{"formula": "Hf3Ir4Si4", "sg": "Immm", "xc": "SevenNet-l3i5 (machine-learned potential)", "formation enthalpy [eV per atom]": -1.0}
{"formula": "SnMo2Se4Te2", "sg": "P3m1", "xc": "r²SCAN+rVV10", "formation enthalpy [eV per atom]": -0.3}
{"formula": "NaLaCa2Se4", "sg": "Cmmm", "xc": "HSE06", "formation enthalpy [eV per atom]": -2.1}
{"formula": "Al3Co2Fe7", "sg": "C2/m", "xc": "PBEsol", "formation enthalpy [eV per atom]": -0.2}
{"formula": "BaYAs", "sg": "I4/mmm", "xc": "GAM", "formation enthalpy [eV per atom]": -0.5}
{"formula": "PtCo2Mo", "sg": "I4/mmm", "xc": "PET-OMat-S (machine-learned potential)", "formation enthalpy [eV per atom]": 0.0}
{"formula": "Ag2CoGeSe4", "sg": "Pmn21", "xc": "PBEsol", "remark": "not the ground state", "formation enthalpy [eV per atom]": -0.1}
{"formula": "SnRh2Cr", "sg": "I4/mmm", "xc": "LDA", "formation enthalpy [eV per atom]": -0.3}